Ti2Mn4Al3 [P-3m1] / PET-OMat-S (machine-learned potential) / ΔHf: -0.33 eV atom⁻¹
cubic Sc₆Ga₂N [Fm-3m] / MACE-MPA-0 (machine-learned potential) / ΔHf: -0.78 eV atom⁻¹